First-principles data

Calculations on an O atom (bonded to 2 In and 1 Ga at 1.86 to 2.16 Å) in a-InGaZnO (In:Ga:Zn = 1:2:1) (quenched, defect-free, sample ID 2) with r²SCAN with semicore states (remark: such values missed their lab check; a learned potential made the glass) yield a ¹⁷O NMR quadrupolar coupling parameter C_Q of 5.10 MHz.
Calculations on an O atom (bonded to 2 Ga and 2 Zn; to 2 Ga and 1 Zn without the defect; 3.58 Å from the defect) at an O vacancy (charge +2; the missing O was bonded to 1 Ga and 3 Zn; nearest metals Zn at 2.2 Å, Zn at 2.4 Å, Ga at 2.4 Å, Zn at 2.6 Å and Ga at 3.1 Å) in a-InGaZnO (In:Ga:Zn = 1:1:4) with r2SCAN (remark: such values missed their lab check; a learned potential made the glass) yield a ¹⁷O NMR quadrupolar coupling parameter C_Q of 4.01 MHz and a quadrupolar asymmetry of 0.63.